formula & symmetry & system & method & result \\
\hline
Ta2Mo2Se7Te & #6 & neutral tantalum vacancy (next to 4 Se and 2 Te), 24-atom cell, from the pure elements & rVV10 & energy of formation 3.3 eV \\
Sr5Bi2O2 & #123 & sodium substitutional on strontium (14-fold site), 1 in 20 & PET-OMat-S (machine-learned potential) & energy of substitution 1.6 eV \\